Computed values

At the PET-MAD-S 1.6 (machine-learned potential) level, ordered PbGe₀.₅Sn₀.₅ (space group P3m1) shows a wavenumber of the lowest-lying optical phonon at the Brillouin zone centre (negative if imaginary) of 25.19 cm^-1.